First-principles data

DFT (r2SCAN) run on Ta7Fe6 (R-3m), (0001) surface, ending in Ta over Ta and Ta and, on the other side, ending in 3 Fe over Ta finished: mean surface energy = 2.81 J/m², mean tensile surface stress averaged over directions = 2.1 N/m
DFT (r2SCAN) run on westerveldite (AsFe), (001)-oriented surface, outermost layer As, subsurface Fe finished: surface energy = 1.26 J/m²
r2SCAN with HSE06 band edges run on B₆F₂O₁₁Sr₃ (P2₁), Oᵢ finished: unpaired electrons (charge +2) = 0.00, unpaired electrons (charge +1) = 1, unpaired electrons (charge 0) = 0.00, unpaired electrons (charge -1) = 1, unpaired electrons (charge -2) = 0.00
r2SCAN with HSE06 band edges run on Mg2ZnO3 (Cmc21), Al on Mg's site, in the growth that favours it most finished: formation energy with Fermi level at valence band top (charge +1) = -3.12 eV, formation energy with Fermi level at valence band top (charge 0) = 1.06 eV